Simulation summary

Compound, Case, Method, Remark, Result
bare Cu(111), "surface Cu atom (bonded to 9 Cu, and to W of the adsorbate; 0.1 Å below the adsorbate-free surface's top heavy atom; one of 2 alike) beside the adsorbed product of the step W(CO)5* → W(CO)4* + CO* (earlier: W(CO)6 dissociates at its bond to CO), coverage 1.14 per nm²", RPBE ΔSCF on r²SCAN+rVV10 geometries, "its lab check passed, but had no case like this; the product may have lower forms", Cu 2p3/2 core-level binding energy relative to E_F (calibrated against one experimental peak) 932.73 eV; Cu 2p3/2 relative binding energy (substrate line set to zero) -0.09 eV
single Na atom adsorbed on the H-passivated Ge(100)-2×1 surface with one H per dimer atom, -, transition-state theory on PBEsol with r²SCAN+rVV10's prefactor, "the same calculation in r2SCAN+rVV10 missed its lab check on barriers; it lies within the top layers, so is no ordinary adatom; only a scale, as the barrier is under 3 kT", single-path hopping rate in the most favorable direction at 25 °C 4.2e+11 s⁻¹; single-path hopping rate in the most favorable direction at 100 °C 6e+11 s⁻¹; single-path hopping rate in the most favorable direction at 250 °C 8.9e+11 s⁻¹; single-path hopping rate in the most favorable direction at 400 °C 1.1e+12 s⁻¹
bismuth at the [1-10] tilt Σ3 (111) symmetric coincidence-site-lattice grain boundary in BCC Mo, "Mo substitutional site, 1.9 Å off the boundary plane, 1 solute/0.69 nm²", r2SCAN, this method missed its lab check, "solute segregation energy, referenced to a substitutional site in bulk Mo (negative values favour segregation) -1.21 eV"
amorphous Ga-Zn oxide (Ga:Zn = 1:1), "O atom (bonded to 2 Ga and 2 Zn; 3.92 Å from the defect) at an O vacancy holding two H (charge 0; as two H on metals; the missing O was bonded to 2 Ga and 1 Zn; nearest metals Ga at 1.8 Å, Ga at 1.9 Å, Zn at 2.4 Å, Zn at 2.6 Å and Ga at 3.4 Å)", LAK on r²SCAN geometries, "such values missed their lab check; a learned potential made the glass; includes a lasting rearrangement of the glass; the sign means little, as η is near 1", ¹⁷O QCC (C_Q) -2.70 MHz